Simulation summary

crystal & space group & theory & states at the Fermi level [per eV per atom] \\
\hline
Pd5InSn & P4/mmm & DFT (r2SCAN) & 0.26 \\
La$_2$Fe$_{14}$B & No. 136 & DFT (r2SCAN) & 0.45 \\
Sc$_5$Ga$_2$As & No. 38 & DFT (r2SCAN) & 0.57 \\
Ba$_3$Zn$_{11}$ & No. 71 & DFT (r2SCAN) & 0.49 \\
Ti$_5$MnGa$_2$ & No. 139 & DFT (r2SCAN) & 0.49 \\
Ti$_3$SnC$_2$ MAX phase & - & DFT (r2SCAN) & 0.33 \\
PdPtCuIn & F-43m & DFT (r2SCAN) & 0.38 \\
Ba$_2$PtIn$_3$ & No. 8 & DFT (r2SCAN) & 0.31 \\
Pt$_5$CdSb & No. 123 & DFT (r2SCAN) & 0.37 \\
LaNi2 & I41/amd & DFT (r2SCAN) & 0.82 \\
Sr$_3$FeGe$_2$O$_9$ & No. 164 & r2SCAN+U & 0.19 \\
ScWTcOs & F-43m & DFT (r2SCAN) & 0.18 \\
Sr2RhAs2 & C2/m & r2SCAN+rVV10 & 0.53 \\
Ni$_3$Al$_2$Si & No. 65 & DFT (r2SCAN) & 0.35 \\
PtAlSn & No. 216 & DFT (r2SCAN) & 0.33 \\
Pd$_3$CuAl$_4$ & No. 123 & DFT (r2SCAN) & 0.26 \\
Ba$_2$Pd$_3$As$_5$ & No. 72 & DFT (r2SCAN) & 0.46 \\
YbNi4As2 & P42/mnm & DFT (r2SCAN) & 0.89 \\
Zr$_3$CoGa & No. 12 & DFT (r2SCAN) & 0.94 \\
Y$_3$Ga$_5$ & No. 63 & DFT (r2SCAN) & 0.49 \\
YZrIn$_2$ & No. 65 & DFT (r2SCAN) & 0.58 \\
SrYS$_2$ & No. 166 & DFT (r2SCAN) & 0.35 \\
La$_3$MgCu$_3$ & No. 63 & DFT (r2SCAN) & 0.77 \\
Ni$_2$Ru$_2$Ir & No. 11 & DFT (r2SCAN) & 1.20 \\